{"compound": "CoSi", "space_group": "P213", "system": "Ti on Co's site", "method": "r²SCAN", "remark": "it's magnetic in only some functionals", "relaxation volume (216-site supercell) [Å³]": 10.4, "distance from the defect atom to the nearest Si atom [Å]": 2.38, "Bader charge of the Ti defect atom [e]": 1.25, "local magnetic moment of the Ti defect atom along the cell's [μB]": 0.56}
{"compound": "monoclinic hafnium oxide", "space_group": "P2_1/c", "system": "complex formed by Hf-site Si and an O vacancy, lowest-energy structure taken separately for each charge", "method": "r²SCAN", "remark": "not checked against measurements", "relaxation volume (charge 0) [Å³]": 2.5, "slope of the formation energy with tensile biaxial strain in the (001) plane (charge 0) [meV/%]": 27, "slope of the formation energy with tensile strain under uniaxial stress along [100] (charge 0) [meV/%]": 9}
{"compound": "monoclinic gallium oxide", "system": "complex formed by Ga-site B and a Ga vacancy, at the global minimum of its migration energy profile", "method": "GGA-PBEsol", "remark": "a rival form or path lies close; not checked against measurements", "relaxation volume (charge -3, Fermi level at the valence band top) [Å³]": 1.1, "relaxation volume (charge -3, Fermi level at the conduction band bottom) [Å³]": -20.8}
{"compound": "α-alumina", "space_group": "R-3c", "system": "complex formed by O-site F and an O vacancy, lowest-energy structure taken separately for each charge", "method": "DD-r²SCAN", "remark": "not checked against measurements", "relaxation volume (charge -1, Fermi level at the valence band top) [Å³]": 8.3, "relaxation volume (charge -1, Fermi level at the conduction band bottom) [Å³]": 0.3, "slope of the formation energy with tensile biaxial strain in the (001) plane (charge -1, Fermi level at the valence band top) [meV/%]": -169, "slope of the formation energy with tensile strain under uniaxial stress along [100] (charge -1, Fermi level at the valence band top, minimum over orientations) [meV/%]": -122, "slope of the formation energy with tensile strain under uniaxial stress along [100] (charge -1, Fermi level at the valence band top, maximum over orientations) [meV/%]": 1}